DFT results

Formula  Case  Method  Remark  Stable charge with the Fermi level at the VBM of 4H-SiC [e]  Stable charge with the Fermi level at the CBM of 4H-SiC [e]
a C vacancy near the interface of SiO2 on 4H-SiC(11-20)  3.8 Å into the 4H-SiC from interface 2, at a site bonded to 4 Si  TASK  one site in one model; shallow levels aren't counted; includes a wider rearrangement of the stack; the carrier is trapped on other atoms nearby  2  -2